First-principles data

[HSE06] BaMg2Zn2 (No. 139): N(E) within ~0.2 eV of E_F = 0.627 states/eV per atom
[LDA] PtAuNi2Si2 (No. 156): N(E) within ~0.2 eV of E_F = 0.399 states/eV per atom
[HSE06] MoPdNi4 (No. 216): N(E) within ~0.2 eV of E_F = 0.535 states/eV per atom
[HISS] RuAu3 (No. 187): N(E) within ~0.2 eV of E_F = 0.311 states/eV per atom, spin polarization P close to the Fermi level = -27.27 %, largest on-site spin moment = 2.421 μ_B
[mBEEF] Pt3Cu2 (No. 166) (remark: doubtful: the average over energy may be far from the value at the Fermi level itself, and can even change the other way): N(E) within ~0.2 eV of E_F = 0.752 states/eV per atom
[HSE06] YAu2Al (Fm-3m): N(E) within ~0.2 eV of E_F = 0.339 states/eV per atom
[N12-SX] MgHfRhGa (No. 216): N(E) within ~0.2 eV of E_F = 0.356 states/eV per atom, mean Fermi velocity ⟨v_F⟩ = 6.276 10⁵ m/s
[LDA] SrCd2Bi2 (No. 164): N(E) within ~0.2 eV of E_F = 0.057 states/eV per atom
[PBEsol] Lu4Ir2AgAuC2 (No. 139): N(E) within ~0.2 eV of E_F = 0.274 states/eV per atom
[HSE06] NbS (P-6m2), +2% biaxial strain in the (10-10) plane, other dimensions held: N(E) within ~0.2 eV of E_F = 0.545 states/eV per atom, mean Fermi velocity ⟨v_F⟩ = 6.585 10⁵ m/s, elastic strain energy = 17.46 meV per atom, average of the two in-plane principal stresses (tension taken as positive) = 8.730 GPa
[r2SCAN] Mo3AsP2 (No. 187), using the Ta3AsP2 cell parameters: N(E) within ~0.2 eV of E_F = 0.469 states/eV per atom, direction-averaged Drude plasma frequency = 4.906 eV, in-plane Drude plasma frequency = 4.604 eV, free-carrier plasma energy in the c direction = 5.460 eV, orientation-averaged ρλ product = 12.29 10⁻¹⁶ Ω m², ρλ figure of merit for basal-plane transport = 13.67 10⁻¹⁶ Ω m²
[HSEsol] Ti2Mo2Cu (No. 139): N(E) within ~0.2 eV of E_F = 0.734 states/eV per atom
[HSE06] CaMgLi (No. 107): N(E) within ~0.2 eV of E_F = 0.541 states/eV per atom, mean Fermi velocity ⟨v_F⟩ = 5.946 10⁵ m/s, G_VRH = 14.58 GPa, polycrystalline Young's modulus (Hill) = 35.62 GPa, elastic modulus C11 = 34.52 GPa, elastic modulus C12 = 14.30 GPa
[HSE06] ZrTiAgIn (No. 99), using the ZrTiCuIn cell parameters: N(E) within ~0.2 eV of E_F = 0.608 states/eV per atom
[LDA] NbRuIrCo (No. 47), pressurized to 1.5 GPa: N(E) within ~0.2 eV of E_F = 0.866 states/eV per atom, mean Fermi velocity ⟨v_F⟩ = 4.068 10⁵ m/s
[PBEsol+SOC] Ba3CoN2O (No. 123): N(E) within ~0.2 eV of E_F = 0.574 states/eV per atom, largest on-site spin moment = 1.321 μ_B, maximum absolute local orbital moment = 0.116 μ_B
[vdW-DF3-opt1] SrAuZn2Sn (No. 107): N(E) within ~0.2 eV of E_F = 0.368 states/eV per atom
[LDA] SnZr3CGe3 (No. 156): N(E) within ~0.2 eV of E_F = 0.530 states/eV per atom
[r2SCAN] CaInAuAl (No. 36): N(E) within ~0.2 eV of E_F = 0.317 states/eV per atom
[PBEsol+SOC] Ta6AgSn (Pm-3) (remark: doubtful: the average over energy may be far from the value at the Fermi level itself, and can even change the other way): N(E) within ~0.2 eV of E_F = 1.409 states/eV per atom
[r2SCAN] SrMg2PtGe (No. 107): N(E) within ~0.2 eV of E_F = 0.392 states/eV per atom, direction-averaged Drude plasma frequency = 4.465 eV, in-plane Drude plasma frequency = 3.280 eV, free-carrier plasma energy in the c direction = 6.189 eV, orientation-averaged ρλ product = 18.58 10⁻¹⁶ Ω m², ρλ figure of merit for basal-plane transport = 29.25 10⁻¹⁶ Ω m²
[PBEsol] MgLaZn (No. 189): N(E) within ~0.2 eV of E_F = 0.914 states/eV per atom
[PBEsol] W2Ir3Zn (No. 123): N(E) within ~0.2 eV of E_F = 0.469 states/eV per atom, G_VRH = 161.6 GPa, polycrystalline Young's modulus (Hill) = 410.9 GPa, elastic modulus C11 = 598.4 GPa, elastic modulus C12 = 121.5 GPa, elastic modulus C13 = 214.1 GPa
[HSE06] VCrPt4 (No. 47), ε_[010] = +3%, uniaxial: N(E) within ~0.2 eV of E_F = 0.500 states/eV per atom, spin polarization P close to the Fermi level = 20.24 %